Simulation summary

compound & symmetry & system & functional & result \\
\hline
wolframite-type FeMoO₄ & P2/c & (110)-oriented surface, 7.1 Å film & PBEsol & mean distance to the nearest neighbour 1.821 Å; distance between the film's outermost nuclei 6.016 Å; shortest distance between two atoms 1.738 Å \\
Ga₄BP₅ & R3m & (112̄0)-oriented surface, 5.6 Å film & HSE06 & mean distance to the nearest neighbour 2.199 Å; distance between the film's outermost nuclei 4.390 Å; shortest distance between two atoms 1.812 Å \\
ordered Sr₀.₅Ca₀.₅Si₂ & I4̄m2 & (100)-oriented surface, 8.6 Å film & r2SCAN & mean distance to the nearest neighbour 2.572 Å; distance between the film's outermost nuclei 6.614 Å; shortest distance between two atoms 2.306 Å \\
MoVSeTe₃ & C2/m & free-standing 2D crystal, 2 layers & rVV10 & mean distance to the nearest neighbour 2.619 Å; height between the outermost atoms 10.49 Å; mean spacing of the layers 6.762 Å \\